Calculated properties

At the PBE+D3(BJ) level, ordered Bi2Se0.5S2Te0.5 (Cm, monoclinic) shows an E_f of -0.38 eV per atom.